Simulation summary

formula	system	theory	remark	log₁₀ of the net reaction rate per surface site (s⁻¹) at 150 °C, side reactions ignored	log₁₀ of the net reaction rate per surface site (s⁻¹) at 250 °C, side reactions ignored	log₁₀ of the net reaction rate per surface site (s⁻¹) at 350 °C, side reactions ignored	log₁₀ of the net reaction rate per surface site (s⁻¹) at 450 °C, side reactions ignored
bare Ru(0001) slab	reaction Si(nPr)Cl3 → SiC3H7* + Cl* + Cl* + Cl* (Si(nPr)Cl3 = trichloro(propyl)silane), 1.01 nm² cell, gas at 10 Pa	transition-state theory on optB88-vdW//r2SCAN+rVV10	r2SCAN+rVV10 missed its lab check on sticking probabilities; with estimated vibrations	1.9	1.4	1.0	0.8